Simulation summary

Within DFT (r2SCAN), the (001) facet of Ni5Ge3 (C2/c) (top layer Ge, then Ni) is found to have a work function φ of 4.83 eV.